Computed values

In2 N7 Sc4 Y1 (Cm) by DFT-LDA => CBM effective mass 0.36 m0